crystal  case  functional  remark  result
thermal ALD of TiSi2 on Si/Ti-terminated C54-TiSi2(131) (axes a < b < c) from Ti(N(CH3)2)2Cl2, then SiHCl3, then H2  doses: 10 Pa for 2 s then 100 Pa for 10 s then 100 Pa for 10 s, with 5 s purges  a mean-field microkinetic model on optB88-vdW//rev-vdW-DF2 (worse than guessing on published processes)  this model missed its lab check; growth from the precursor alone may be false; the model has no sink for the precursor's carbon, so any that stays limits growth; some by-products' volatility is assumed; saturation is unsure, as dense layers rebuild the surface; no growth of TiSi2, with solid SiC favoured; that may be false, as this functional puts deposition too far uphill  net Si atom uptake per ALD cycle at 100 °C -0.011 atoms/nm²; net Ti atom uptake per ALD cycle at 100 °C 0.00 atoms/nm²
thermal-mode ALD of Ti₅Si₃, step 1 Ti(CH₃)Cl₃, step 2 SiH₂Cl₂, on the Ti₅Si₃(0001) growth surface with both Si and Ti in the terminating layer  doses: 10 Pa for 2 s then 100 Pa for 10 s, with 5 s purges  a mean-field microkinetic model on RPBE//rev-vdW-DF2 (worse than guessing on published processes)  this model missed its lab check; growth from the precursor alone may be false; the model has no sink for the precursor's carbon, so any that stays limits growth; some by-products' volatility is assumed; saturation is unsure, as dense layers rebuild the surface; etching; that may be false, as this functional puts deposition too far uphill; the amount may depend on the film's assumed reach; etching may be this functional's error  net Si atom uptake per ALD cycle at 200 °C -3.9 atoms/nm²; net Ti atom uptake per ALD cycle at 200 °C -6.6 atoms/nm²
thermal ALD of TaSi2 on Si-terminated TaSi2(10-12) from TaH3Cp2, then SiH2I2  doses: 10 Pa for 2 s then 100 Pa for 10 s, with 5 s purges  a mean-field microkinetic model on optB88-vdW//rev-vdW-DF2 (worse than guessing on published processes)  this model missed its lab check; the model has no sink for the precursor's carbon, so any that stays limits growth; saturation is unsure, as dense layers rebuild the surface; no growth of TaSi2, with solid SiC favoured; that may be false, as this functional puts deposition too far uphill  net Si atom uptake per ALD cycle at 400 °C 0.00 atoms/nm²; net Ta atom uptake per ALD cycle at 400 °C 0.00 atoms/nm²
thermal ALD of TiSi on Si-terminated TiSi(210) (axes b < c < a) from Ti(N(CH3)2)3Cp, then Si2Cl6, then H2  doses: 10 Pa for 2 s then 100 Pa for 10 s then 100 Pa for 10 s, with 5 s purges  a mean-field microkinetic model on r2SCAN+rVV10//rev-vdW-DF2 (worse than guessing on published processes)  this model missed its lab check; the model has no sink for the precursor's carbon, so any that stays limits growth; some by-products' volatility is assumed; no growth of TiSi, with solid TiN favoured; that may be false, as this functional puts deposition too far uphill  net Si atom uptake per ALD cycle at 100 °C 0.00 atoms/nm²; net Ti atom uptake per ALD cycle at 100 °C 0.00 atoms/nm²